Formula, Space group, System, Functional, Remark, Formation energy per atom [eV per atom], measured
titanium vanadium sulfide TiVS4, -, free-standing 2D crystal, GGA-PBEsol, -, -1.11, -
Tl2BiSbTe4, C2/m, -, r²SCAN, doubtful: it includes the strain energy of another functional's geometry, -0.29, -
Cd2NiH4, Cmmm, -, PET-OMat-S (machine-learned potential), -, 0.16, -
niobium ruthenium oxide NbRu3O8, Cmmm, -, GGA-PBE, -, -1.43, -
TaWMo2C4, P-6m2, -, r2SCAN+rVV10, doubtful: it includes the strain energy of another functional's geometry, -0.12, -
CdS, P63mc, -, GGA-PBE, -, -0.63, "CdS (greenockite, P63mc): formation enthalpy = -161.9 kJ/mol (298.15 K)"
beta-Ga2O3, C2/m, -, GGA-PBE, -, -1.81, formation enthalpy = -259.9 kcal/mol (298 K)
Mo-Ag compound MoAg, P-6m2, -, SevenNet-l3i5 (machine-learned potential), -, 0.56, -
NaLiV2O6, C2/c, -, PBE+U, -, -2.42, -
niobium chloride NbCl5, P2_1/c, -, LDA, doubtful: it includes the strain energy of another functional's geometry, -1.39, "NbCl5 (monoclinic, C2/m): formation enthalpy = -797.5 kJ/mol (298 K)"
gallium aluminum sulfide Ga3AlS6, R3, -, GGA-PBEsol, -, -0.70, -
hafnium zirconium niobium oxide HfZr2NbO8, P-4m2, -, vdW-DF-C09, doubtful: it includes the strain energy of another functional's geometry, -3.47, -